DFT results

## reaction Ru(chd)(CO)3* + O* → Ru(CO)3* + cyclo[CH(O)CH2CH2CHCHCH]* on Ru(10-11), chd: 1,3-cyclohexadiene
RPBE//rev-vdW-DF2 results
remark: this method puts whole depositions too far uphill; a ligand is bound by another atom than usual
surface reaction energy ΔE, each adsorbate in its own cell: 0.52 eV

## reaction Hf(HN(CH3)2)(N(CH3)2)2N* → Hf(N(CH3)2)2N* + HN(CH3)2* on Hf/N-terminated HfN(100)
optB88-vdW//rev-vdW-DF2 results
remark: this method puts whole depositions too far uphill
surface reaction energy ΔE, each adsorbate in its own cell: 0.11 eV

## bond cleavage in adsorbed SiF2I yielding SiF2* + I* on the Mo/Si termination of tetragonal MoSi2(110)
r2SCAN+rVV10//rev-vdW-DF2 results
remark: not checked against measurements
surface reaction energy ΔE, each adsorbate in its own cell: 0.19 eV

## H2O* + O* → 2 OH* step on the (111) surface of Ir, precovered with 9.7 O per nm², 1.03 nm² cell
RPBE//rev-vdW-DF2 results
remark: not checked against measurements; the layer rearranges into a higher form than its reference, and a lower one may exist; the search may have missed a lower arrangement of the layer
surface reaction energy ΔE, each adsorbate in its own cell: -0.05 eV

## dissociation of Ru(CH3CH(CH2)CH3)F4* into RuF4* and CH3CH(CH2)CH3* on Al/Ru-terminated RuAl(110)
RPBE//rev-vdW-DF2 results
remark: this method puts whole depositions too far uphill
surface reaction energy ΔE, each adsorbate in its own cell: -0.13 eV

## reaction Rh(MeCp)(chd)* → Rh(cyclo[CH2CHCHCHCHCH])(MeCp)* + H* on Rh(100), chd: 1,3-cyclohexadiene
rev-vdW-DF2 results
remark: this method puts whole depositions too far uphill; an adsorbed state has a lower form, perhaps behind a barrier; a bond is so stretched that an adsorbate may be little more than its pieces
surface reaction energy ΔE, each adsorbate in its own cell: -3.05 eV

## mono-H-terminated Ge(100)-(2×1) (one H bonded to each dimer atom), etch step (*Ge)GeBr3 + Br(g) → *Ge• + GeBr4(g) (Br• breaking the last Ge-Ge back bond; once the site has reacted with 2 HBr), 1.28 nm² cell
RPBE//r2SCAN+rVV10 results
remark: not checked against measurements; a structure isn't fully relaxed; without the halogen atom's spin-orbit coupling
net reaction energy including product desorption, relative to the separated reactants: -2.13 eV

## Si42C10O64 model of amorphous silicon oxycarbide containing 9 at.% carbon and no hydrogen, reaction Si-C + HBr → Si-Br + H-C of one molecule with one Si-C bond, lowest found in a search over such bonds
r2SCAN+rVV10 results
remark: this method missed its lab check on reaction energies; the glass is a bond-switching model
ΔE_rxn (vs. free molecule + empty glass, negative = favourable): -2.32 eV

## Al(CH3CH(CH2)CH3)2(a) + ZrF4(a) → Al(CH3CH(CH2)CH3)2F(a) + ZrF3(a) on Al-terminated D023-ZrAl3 (110)
rev-vdW-DF2 results
remark: this method puts whole depositions too far uphill
surface reaction energy ΔE, each adsorbate in its own cell: 0.58 eV

## Si(111), with one H on each top Si atom, etch step (*Si)3SiH + Br(g) → (*Si)3Si• + HBr(g) (Br• taking H), 1.15 nm² cell
HSE06-D3(BJ)//r2SCAN+rVV10 results
remark: not checked against measurements; without the halogen atom's spin-orbit coupling
energy of the separated products relative to the separated reactants: -0.52 eV

## 4H-SiC (11-20) surface with all dangling bonds capped by H, reaction Cl(g) + H* → HCl(g) (abstraction by a radical) at a surface Si atom, 1.07 nm² cell
rev-vdW-DF2//r2SCAN+rVV10 results
remark: not checked against measurements; other bonds change too
overall reaction energy, from separated reactants to separated products: -0.73 eV
reaction energy ΔE, separated reactants → adsorbed products (before desorption): -1.16 eV
desorption energy of the gaseous product: 0.43 eV

## Cl atom transfer from adsorbed Al(CH2CHCH2)Cl2 to the Al-terminated NiAl(100) surface, leaving Al(CH2CHCH2)Cl*
RPBE//rev-vdW-DF2 results
remark: this method puts whole depositions too far uphill
surface reaction energy ΔE, each adsorbate in its own cell: -0.32 eV